Computed values

PbHg2S2Se (space group C2), on the lattice of CdHg2S2Se by r²SCAN+rVV10 -> CBM effective mass 0.32 m_e
Cl (space group #217) by DFT-LDA -> CBM effective mass 0.50 m_e